Q: What does r2SCAN give for SnRh<sub>4</sub>La<sub>2</sub>Sb<sub>3</sub> in P4mm?
A: The formation energy is -0.90 eV/atom.